Zn₂SnO₄ (space group I4̄2d); PBEsol; lowest zone-centre optic mode frequency (negative when imaginary) -39.65 cm-1
Ga₂CS (space group I4̄2d), biaxially strained by -3.6% in the (100) plane, cell otherwise fixed; r2SCAN; lowest zone-centre optic mode frequency (negative when imaginary) 116.7 cm-1; mean high-frequency relative permittivity 7.091; orientationally averaged refractive index in the long-wavelength limit 2.663